Crystal & Case & Theory & Remark & Mean surface-adsorbate C-W bond length [Å] & Mean surface-adsorbate N-W bond length [Å] & Mean qB of the largest adsorbed fragment of each molecule [e] & μ_cell(inhibited) − μ_cell(uninhibited), positive for the positive end outward [e Å] \\
\hline
clean (110) facet of W & full inhibitor layer of (tert-butyl)(dimethylamino)dimethylsilane (bound by SiMe2(tBu)(NMe2) → SiC8H20N* + ½ H2), lateral cell area 1.48 nm², 2.0 molecules per square nanometre & r2SCAN+rVV10 & its electronic state is in doubt & 2.38 & 2.40 & -0.66 & 1.55 \\